Computed values

Q: What does HSE06 with spin-orbit coupling give for wurtzite BP (P63mc)?
A: The offset of the lowest direct bandgap above the fundamental bandgap (HSE06 hybrid functional with spin–orbit interaction) is 1.92 eV and the HSE06 energy gap without minus with spin-orbit interaction is 0.02 eV.

Q: What does HSE06 with spin-orbit coupling give for CuHgBeGaTe4 (I-4)?
A: The offset of the lowest direct bandgap above the fundamental bandgap (HSE06 hybrid functional with spin–orbit interaction) is 0.04 eV and the HSE06 energy gap without minus with spin-orbit interaction is 0.27 eV.

Task: estimate the HSE06 with spin-orbit coupling result for BiAuO₂ (Cmcm).
Answer: offset of the lowest direct bandgap above the fundamental bandgap (HSE06 hybrid functional with spin–orbit interaction) 0.03 eV and HSE06 energy gap without minus with spin-orbit interaction 0.22 eV

Task: estimate the HSE06 with spin-orbit coupling result for Cu₂MgSiTe₄ (Pmn2₁).
Answer: offset of the lowest direct bandgap above the fundamental bandgap (HSE06 hybrid functional with spin–orbit interaction) 0.05 eV and HSE06 energy gap without minus with spin-orbit interaction 0.23 eV

Task: estimate the HSE06 with spin-orbit coupling result for Li₃TaPd₃S₄ (P4̄3m).
Answer: offset of the lowest direct bandgap above the fundamental bandgap (HSE06 hybrid functional with spin–orbit interaction) 0.13 eV and HSE06 energy gap without minus with spin-orbit interaction 0.09 eV

Q: What does HSE06 with spin-orbit coupling give for AgTaS₃ (Cmcm)?
A: The offset of the lowest direct bandgap above the fundamental bandgap (HSE06 hybrid functional with spin–orbit interaction) is 0.42 eV and the HSE06 energy gap without minus with spin-orbit interaction is -0.02 eV.

Q: What does HSE06 with spin-orbit coupling give for Ag₂AuTaTe₄ (P4̄2m)?
A: The offset of the lowest direct bandgap above the fundamental bandgap (HSE06 hybrid functional with spin–orbit interaction) is 0.57 eV and the HSE06 energy gap without minus with spin-orbit interaction is 0.17 eV.

Q: What does HSE06 with spin-orbit coupling give for Li3AlSb2 (Cmce)?
A: The offset of the lowest direct bandgap above the fundamental bandgap (HSE06 hybrid functional with spin–orbit interaction) is 0.00 eV and the HSE06 energy gap without minus with spin-orbit interaction is 0.21 eV.

Q: What does HSE06 with spin-orbit coupling give for K₂CuBi (Cmcm)?
A: The offset of the lowest direct bandgap above the fundamental bandgap (HSE06 hybrid functional with spin–orbit interaction) is 0.25 eV and the HSE06 energy gap without minus with spin-orbit interaction is 0.19 eV.

Task: estimate the HSE06 with spin-orbit coupling result for monoclinic InSe.
Answer: offset of the lowest direct bandgap above the fundamental bandgap (HSE06 hybrid functional with spin–orbit interaction) 0.29 eV and HSE06 energy gap without minus with spin-orbit interaction 0.01 eV

Q: What does HSE06 with spin-orbit coupling give for Be₂PoTe (P3m1)?
A: The offset of the lowest direct bandgap above the fundamental bandgap (HSE06 hybrid functional with spin–orbit interaction) is 0.23 eV and the HSE06 energy gap without minus with spin-orbit interaction is 0.75 eV.

Task: estimate the HSE06 with spin-orbit coupling result for NaBiTe₂ (Fd3̄m).
Answer: offset of the lowest direct bandgap above the fundamental bandgap (HSE06 hybrid functional with spin–orbit interaction) 0.29 eV and HSE06 energy gap without minus with spin-orbit interaction 0.84 eV

Task: estimate the HSE06 with spin-orbit coupling result for chalcopyrite LiInTe₂ (I4̄2d).
Answer: offset of the lowest direct bandgap above the fundamental bandgap (HSE06 hybrid functional with spin–orbit interaction) 0.00 eV and HSE06 energy gap without minus with spin-orbit interaction 0.29 eV

Q: What does HSE06 with spin-orbit coupling give for CaPb2S3 (Immm)?
A: The offset of the lowest direct bandgap above the fundamental bandgap (HSE06 hybrid functional with spin–orbit interaction) is 0.00 eV and the HSE06 energy gap without minus with spin-orbit interaction is 0.46 eV.

Task: estimate the HSE06 with spin-orbit coupling result for RaSnAs₂ (I4/mcm).
Answer: offset of the lowest direct bandgap above the fundamental bandgap (HSE06 hybrid functional with spin–orbit interaction) 1.03 eV and HSE06 energy gap without minus with spin-orbit interaction 0.23 eV

Q: What does HSE06 with spin-orbit coupling give for AlSbTe3 (R3m)?
A: The offset of the lowest direct bandgap above the fundamental bandgap (HSE06 hybrid functional with spin–orbit interaction) is 0.36 eV and the HSE06 energy gap without minus with spin-orbit interaction is 0.15 eV.

Task: estimate the HSE06 with spin-orbit coupling result for LuHf₂Pt₃Sn₂Bi (P4̄m2).
Answer: offset of the lowest direct bandgap above the fundamental bandgap (HSE06 hybrid functional with spin–orbit interaction) 0.00 eV and HSE06 energy gap without minus with spin-orbit interaction 0.10 eV

Q: What does HSE06 with spin-orbit coupling give for BaNb₈O₁₄ (Pbam)?
A: The offset of the lowest direct bandgap above the fundamental bandgap (HSE06 hybrid functional with spin–orbit interaction) is 0.00 eV and the HSE06 energy gap without minus with spin-orbit interaction is 0.00 eV.

Q: What does HSE06 with spin-orbit coupling give for BaBi₂S₄ (R3̄m)?
A: The offset of the lowest direct bandgap above the fundamental bandgap (HSE06 hybrid functional with spin–orbit interaction) is 0.00 eV and the HSE06 energy gap without minus with spin-orbit interaction is 0.63 eV.

Q: What does HSE06 with spin-orbit coupling give for BiBO₃ (P2₁/c)?
A: The offset of the lowest direct bandgap above the fundamental bandgap (HSE06 hybrid functional with spin–orbit interaction) is 0.09 eV and the HSE06 energy gap without minus with spin-orbit interaction is 0.48 eV.

Q: What does HSE06 with spin-orbit coupling give for CsRbPbS₃ (P1̄)?
A: The offset of the lowest direct bandgap above the fundamental bandgap (HSE06 hybrid functional with spin–orbit interaction) is 0.00 eV and the HSE06 energy gap without minus with spin-orbit interaction is -0.01 eV.

Task: estimate the HSE06 with spin-orbit coupling result for ordered AlSb₀.₅As₀.₅ (P4̄m2).
Answer: offset of the lowest direct bandgap above the fundamental bandgap (HSE06 hybrid functional with spin–orbit interaction) 0.00 eV and HSE06 energy gap without minus with spin-orbit interaction 0.20 eV

Q: What does HSE06 with spin-orbit coupling give for PdS₂ (C2/c)?
A: The offset of the lowest direct bandgap above the fundamental bandgap (HSE06 hybrid functional with spin–orbit interaction) is 0.34 eV and the HSE06 energy gap without minus with spin-orbit interaction is 0.00 eV.

Task: estimate the HSE06 with spin-orbit coupling result for ReSeS (P1̄).
Answer: offset of the lowest direct bandgap above the fundamental bandgap (HSE06 hybrid functional with spin–orbit interaction) 0.02 eV and HSE06 energy gap without minus with spin-orbit interaction 0.14 eV

Task: estimate the HSE06 with spin-orbit coupling result for B2AsP (Pna21).
Answer: offset of the lowest direct bandgap above the fundamental bandgap (HSE06 hybrid functional with spin–orbit interaction) 0.00 eV and HSE06 energy gap without minus with spin-orbit interaction 0.04 eV

Q: What does HSE06 with spin-orbit coupling give for BaAg₂SiSe₄ (I222)?
A: The offset of the lowest direct bandgap above the fundamental bandgap (HSE06 hybrid functional with spin–orbit interaction) is 0.22 eV and the HSE06 energy gap without minus with spin-orbit interaction is 0.00 eV.

Task: estimate the HSE06 with spin-orbit coupling result for LuSbBr₃ (P3̄).
Answer: offset of the lowest direct bandgap above the fundamental bandgap (HSE06 hybrid functional with spin–orbit interaction) 0.00 eV and HSE06 energy gap without minus with spin-orbit interaction 0.31 eV